Compound & System & Method & Remark & Barrier height from the adsorbed reactant to the transition state [eV] \\
\hline
reaction Al(N(CH3)2)I* → AlI* + N(CH3)2* on Al/Cu-terminated η2-CuAl(001) (axes b < c < a) & - & rev-vdW-DF2 & this method missed its lab check; a lower path, on which other bonds change too, may exist & 1.23 \\
Mo((CH$_3$)$_3$CN)2(N(CH$_3$)$_2$)2* → Mo((CH$_3$)$_3$CN)2(CH$_3$NCH$_2$)(N(CH$_3$)$_2$)* + H* on Mo(110) at an Si precoverage of 14.3 nm⁻² & A = 1.75 nm² & optB88-vdW//rev-vdW-DF2 & the same calculation in rev-vdW-DF2 missed its lab check on clean surfaces' barriers; an adsorbed state may be short-lived & 1.83 \\
the reaction Ru(dmbd)(CO)3* → Ru(CH3C(CH2)C(CH2)CH2)(CO)3* + H* on Al-terminated RuAl(100) precovered with 22.3 Ru per nm² & 1.61 nm² cell, dmbd: 2,3-dimethylbutadiene & r2SCAN+rVV10//rev-vdW-DF2 & the same calculation in rev-vdW-DF2 missed its lab check on clean surfaces' barriers; may include the slab's own magnetism; an adsorbed state may be short-lived; it may split as it lands; the search may have missed a lower arrangement of the layer & 0.31 \\
MoSi$_2$(112) surface reaction MoF$_6$* → MoF$_5$* + F* (tetragonal structure, Si-terminated slab, 7.3 at./nm² of preadsorbed F) & A = 1.24 nm² & optB88-vdW//rev-vdW-DF2 & the same calculation in rev-vdW-DF2 missed its lab check on clean surfaces' barriers; the surface itself rearranges; the layer rearranges into a higher form than its reference, and a lower one may exist; may include a further rebuilding of the surface; the saddle is mainly another motion than the bond's breaking & 0.40 \\